Computed values

r²SCAN run on Ba2AlSnP in P21/m (remark: doubtful: the gap is so narrow that the bands may be inverted) finished: hole mass (harmonic mean over directions) = 0.224 m_e
r²SCAN run on Ba2HfSTe2Se in Immm finished: hole mass (harmonic mean over directions) = 0.365 m_e
PBEsol run on Ga2Al3N5 in Imm2, strained +2.25% in shear between [001] and [100] (remark: doubtful) finished: hole mass (harmonic mean over directions) = 0.603 m_e
r²SCAN run on Cd7Se5Te2 in R3m finished: hole mass (harmonic mean over directions) = 0.320 m_e
PBEsol run on Hg3Ga2O6 in R-3c, using the Sr3Ga2O6 cell parameters finished: hole mass (harmonic mean over directions) = 2.240 m_e
LDA run on alpha-O (remark: doubtful) finished: hole mass (harmonic mean over directions) = 5.353 m_e
r²SCAN run on La2AgAuO4 in P-1, under uniaxial strain of +2% in the [010] direction, other dimensions fixed (remark: doubtful) finished: hole mass (harmonic mean over directions) = 0.872 m_e
r2SCAN+D3(BJ) run on SbOBr in P4/nmm, +4.5% biaxial strain parallel to (001), zero out-of-plane strain finished: hole mass (harmonic mean over directions) = 0.900 m_e, energy relative to the unstrained cell = 42.75 meV/atom, mean in-plane stress, positive in tension = 7.005 GPa